formula & system & functional & remark & NQCC C_Q for ¹⁷O [MHz] \\
\hline
a-InGaZnO4 & O atom (bonded to 1 In and 2 Ga; 3.10 Å from the defect) at an O vacancy holding two H (charge +2; as one H on metal and a hydroxyl; the missing O was bonded to 1 In, 1 Ga and 1 Zn; nearest metals Zn at 1.9 Å, Ga at 2.0 Å, In at 2.5 Å, Ga at 2.7 Å and Ga at 3.1 Å) & HSE06 on r²SCAN geometries & such values missed their lab check; a learned potential made the glass & 3.24 \\